Computed values

Mo2S3Te [P2/m], sheet, 1 layer by SCAN+rVV10 (remark: doubtful) => ionization potential 6.27 eV